Computed values

crystal & space group & method & mean distance from the Hg site to its 4 nearest neighbours [Å] \\
\hline
monoclinic Cu2HgIn2Se5 & #8 & r²SCAN & 2.683 \\
monoclinic Sr3Hg2P4 & #12 & GGA-PBEsol & 2.672 \\
monoclinic Hg3AsCl3 & #6 & r²SCAN & 2.726 \\
monoclinic ordered Mg0.25Hg0.75S0.5Te0.25Se0.25 & #6 & r²SCAN & 2.661 \\
monoclinic CuAgHgSiSe2Te2 & #5 & HSE06 & 2.816 \\
monoclinic ordered HgSnAs0.5Sb1.5 & #5 & r²SCAN & 2.780 \\
Mg2HgZnTe4 & Cm & GGA-PBEsol & 2.807 \\
monoclinic ordered HgGeSb1.5P0.5 & #5 & r²SCAN & 2.747 \\
monoclinic PbHg2ZnSe4 & #6 & r²SCAN & 2.710 \\
monoclinic PbHg2SeTe2 & #8 & r²SCAN & 2.801 \\